crystal	system	method	remark	energy of the parent bulk crystal relative to the bulk monoclinic (P21/c) phase [meV per cation]
unsupported 8-cation-layer (101) slab cleaved from ferroelectric o-HfO2 (Pca21)	polar axis along c, 3 O replaced by NH on each surface per 36 Å² cell	PBEsol on r²SCAN+rVV10 geometries	not checked against measurements	60.0